Computed values

Calculations on CrP4 in C2/c, No. 15 (non-spin-polarized) with r2SCAN yield a volumetric mass density of 3.93 g/cc and an energy of cohesion of 3.69 eV/atom.
With r²SCAN+rVV10, we obtain for Sr4As3 in Pbam, No. 55 a ΔEf of -1.37 eV/atom.
Calculations on Cu3SiTe4 in I-42m, No. 121 with r²SCAN+rVV10 yield a bulk modulus B0 of 64 GPa.
Calculations on Mn2O3 in Ibca with r2SCAN yield a ΔEf of -2.07 eV/atom. In experiments on Mn2O3 (cubic, Ia-3), the formation enthalpy is -1.988 eV/atom.
With HSE06, we obtain for HfCa2O4 in Pbca, No. 61 a calculated Eg^dir of 6.16 eV and a calculated fundamental gap including spin–orbit effects of 6.06 eV.
With r2SCAN, we obtain for ZnIr2Dy2 in Immm, No. 71 a V/N of 19.7 Å³/atom.
With r²SCAN+rVV10, we obtain for Er2CuAl in P4/mmm a bulk modulus B0 of 76 GPa.
With PET-MAD, on structures that it relaxed and DFT didn't, we obtain for a Mg2B(0001) slab in P-3m1, No. 164 (remark: on the second side of (0001), nearest to Mg) an energy barrier for H2O(ads) dissociation from a machine learning force field (MLFF), with structures optimised by the same model of 0.17 eV and a transition-state energy for H2O dissociation (MLIP energies and geometries) of -0.35 eV.
With the study of doping limits (r²SCAN+rVV10, against HSE06's band edges), we obtain for NaAlSe2 in I4/mcm an n-type doping limit below the CBM of 1.26 eV.
Calculations on a BiLi(110) slab in P4/mmm, No. 123 with r2SCAN yield an E_surf of 0.35 J m-2.
With r²SCAN+rVV10, we obtain for Pb3Ti2O7 in I4/mmm a ΔEf of -2.32 eV/atom.
Calculations on a Ti7MoC16O48(1-10) slab in P-1, No. 2 with r2SCAN yield an E_surf of 0.69 J m-2.
With r2SCAN, we obtain for a La4Ge7(023) slab in C222_1, No. 20 an E_surf of 0.78 J m-2.
With r2SCAN, we obtain for LiGaGe-type ZnLiSb a modulus of rigidity of 32 GPa and an elastic modulus of 78 GPa.
With r2SCAN, we obtain for Ga3CuP2Se2 in P-4m2, No. 115 a modulus of rigidity of 42 GPa and an elastic modulus of 108 GPa.
With RPBE, we obtain for a GaCu3Dy2(20-1) slab in Cm, No. 8 an E_ads(H) from RPBE of -0.57 eV, an E_ads(O) from RPBE of -2.15 eV and a hydrogen adsorption energy minus oxygen adsorption energy calculated with the RPBE functional of 1.58 eV.